Calculated properties

formula & symmetry & case & theory & remark & result \\
\hline
tetragonal O2 Ru1 & P42/mnm & +2% equibiaxial strain in (001) & GFN1-xTB (tight binding) & - & E_strained − E_unstrained 7.880 meV per atom; ⟨σ∥⟩ (tension positive) 5.373 GPa \\
tetragonal SrTiO3 & - & -1% uniaxial deformation along [001] & DFT (LDA) & - & E_strained − E_unstrained 1.179 meV per atom; uniaxial normal stress (compression negative) -3.272 GPa \\
cubic Co2 Mo1 & Fd-3m & -0.75% uniaxial deformation along [001] & DFT (LDA) & doubtful & E_strained − E_unstrained 0.643 meV per atom; uniaxial normal stress (compression negative) -2.498 GPa \\
trigonal Mg1 O3 Zn2 & P-3m1 & +1.5% equibiaxial strain in (0001) & DFT-PBEsol & - & E_strained − E_unstrained 4.298 meV per atom; ⟨σ∥⟩ (tension positive) 4.915 GPa \\